{"formula": "EuOBr", "sg": "P4/nmm", "case": "(101) surface, 10.6 Å film", "xc": "PBEsol", "surface energy γ [J/m²]": 0.75}
{"formula": "Ni8Ti", "sg": "I4/mmm", "case": "(100) surface, d_slab = 3.7 Å", "xc": "CHGNet 0.3.0 (machine-learned potential)", "surface energy γ [J/m²]": 1.99}
{"formula": "Cr3Ca2O8", "sg": "C2/m", "case": "neutral calcium monovacancy, 26-atom supercell, referenced to the pure elements", "xc": "PBEsol", "E_form [eV]": 6.62}
{"formula": "FeSbSe", "sg": "P21/c", "case": "(100) surface, d_slab = 11.3 Å", "xc": "rev-vdW-DF2", "E_vac − EF [eV]": 4.76}
{"formula": "HgAg2GeSSe3", "sg": "Cm", "case": "(010) surface, d_slab = 16.6 Å", "xc": "HISS", "ionization potential [eV]": 6.74}
{"formula": "In4NP2As", "sg": "Pmm2", "xc": "HSE12", "near-Fermi-level density of states (DOS, window half-width ≈ 0.4 eV) [states/eV per atom]": 0.022}
{"formula": "TiSc5As6", "sg": "C2/m", "case": "(010) surface, d_slab = 17.0 Å", "xc": "PBEsol", "surface energy γ [J/m²]": 1.47}
{"formula": "ScLuLa2O6", "sg": "P3m1", "xc": "r2SCAN+rVV10", "average volume per atom [A^3/atom]": 14.1}
{"formula": "Sn3AsTe2", "sg": "P-1", "case": "Se substituting for Te, 1 in 12", "xc": "SOGGA", "remark": "doubtful: it includes the strain energy of another functional's geometry", "energy of substitution [eV]": -0.27}
{"formula": "AgZnAsO4", "sg": "I-4", "case": "(100) surface, 12.4 Å film", "xc": "LDA", "ionization potential [eV]": 6.94}
{"formula": "In2Zn4Zr3", "sg": "C2/m", "xc": "HSE06", "theoretical VBM–CBM gap [eV]": 0.00}
{"formula": "SrRuSi2", "sg": "P21/m", "case": "(100) surface, 9.0 Å film", "xc": "PBEsol", "E_vac − EF [eV]": 2.50}
{"formula": "Zn2Cd2S3Se", "sg": "R3m", "xc": "r2SCAN+D4", "ΔHf [eV/atom]": -0.88}
{"formula": "NaLiZnO2", "sg": "C2/m", "case": "(100) surface, 10.5 Å film", "xc": "HSE06", "average nearest-neighbor distance [Å]": 1.979, "distance between the top and bottom atomic planes of the slab [Å]": 9.008, "shortest interatomic contact [Å]": 1.895}
{"formula": "rubidium iron molybdate (RbFeMo2O8)", "sg": "P-3", "case": "(10-10) surface, d_slab = 14.8 Å", "xc": "HSE06", "remark": "not the ground state", "CBM depth below vacuum [eV]": 4.01}
{"formula": "InZnGeAs3", "sg": "Cm", "case": "(010) surface, d_slab = 4.1 Å", "xc": "SOGGA", "theoretical VBM–CBM gap [eV]": 1.24}